First-principles data

We ran hybrid DFT (HSE06) on a Si-on-Hf antisite next to a Ti substitutional on Hf (Si(Hf)–Ti(Hf)) in hafnon (hafnium silicate) (most stable geometry for each charge state) (remark: the supercell may bias an open shell's anisotropy; not checked against measurements) and found that its Fermi level above E_V at which the stable charge state changes between 0 and -1, for a hydrostatic volume change of +1.5% is 3.514 eV, its defect level E(0/-1) − E_v, (001) biaxial strain of +2% is 3.469 eV, its ε(0/-1) − E_VBM for the lowest-energy orientation under [100] uniaxial stress at -1% strain is 3.645 eV and its ε(0/-1) − E_VBM for the lowest-energy orientation under [100] uniaxial stress at +1% strain is 3.557 eV.
We ran hybrid DFT (HSE06) on a Sn substitutional on Zn next to a Zn vacancy (Sn(Zn)–V(Zn)) in zinc oxide (most stable geometry for each charge state) (remark: not checked against measurements) and found that its Fermi level above E_V at which the stable charge state changes between +1 and 0, for a hydrostatic volume change of +1.5% is 0.555 eV, its defect level E(+1/0) − E_v, (001) biaxial strain of -2% is 0.468 eV, its defect level E(+1/0) − E_v, (001) biaxial strain of +2% is 0.571 eV, its ε(+1/0) − E_VBM for the lowest-energy orientation under [100] uniaxial stress at -1% strain is 0.492 eV and its ε(+1/0) − E_VBM for the lowest-energy orientation under [100] uniaxial stress at +1% strain is 0.504 eV.